Computed values

the RPA on a reaction (on r2SCAN's orbitals) gives B20 MnSi (P213) an energy given off on taking up N2 by the RPA of 3.15 eV per molecule.
the RPA on a reaction (on r2SCAN's orbitals) predicts that CaRh₃B₂ (P6/mmm) has an energy given off on taking up N2 by the RPA of 2.60 eV per molecule.